Computed values

formula  case  functional  remark  greatest depth of the Ar (below the host's highest atom, negative above it) [Å]  closest approach of the projectile to any Cu atom [Å]  greatest recoil energy of any of the slab's Cu atoms [eV]
pristine copper (111) surface  one impact of a neutral 25 eV Ar atom, incident along the normal, on a line that passes 1.39 Å from Cu at the top and 1.43 Å from Cu at the top, slab at 0 K  r2SCAN molecular dynamics  one trajectory, not a mean  -0.16  1.65  5.27